r²SCAN predicts that the (111) surface of Pd5AgP [P4/mmm] has a vacuum work function of 4.91 eV.
r2SCAN+D4 predicts that Pt3Bi4Te2 [P31m] has a total magnetic moment per atom of 0.00 μ_B/atom.
the Bethe-Salpeter equation (on r2SCAN's bands, from HSE06's gap) gives NaSr3NbO6 [R-3c] (gap: HSE06) an excitation energy of the lowest bright exciton (using the HSE06 band gap) of 3.89 eV.
r2SCAN0 predicts that NaCa7(O2)8 [P1] has a theoretical density of 3.13 g/cm³ and a formation energy ΔE_cp relative to the most competing phases of 49 meV atom⁻¹.
PBEsol predicts that Y2Mo2C3 [C2/m] has an E_form of -0.42 eV per atom.
HSEsol predicts that Ag2CdSiS4 [I-42m] has a volume per atom of 21.6 A^3/atom.
r²SCAN gives the (021) surface of Cu6Sn5 [C2/c] a specific surface energy of 0.90 J m-2.
HSE06 predicts that HgZn3O4 [Pmn21] has a computed band gap E_g of 1.23 eV.